DFT results

When tetragonal HfPd4Pt4 (I4/mmm) is calculated with r2SCAN, the average volume per atom is 16 A^3/atom.

We ran r²SCAN+U on monoclinic Ba3CeV2O9 (C2) and found that its average volume per atom is 14 A^3/atom.

We ran r2SCAN on orthorhombic SrMgAl (Imma) and found that its average volume per atom is 27 A^3/atom.

When monoclinic C16H4F8S4 (P21/c) is calculated with r²SCAN+rVV10, the average volume per atom is 12 A^3/atom.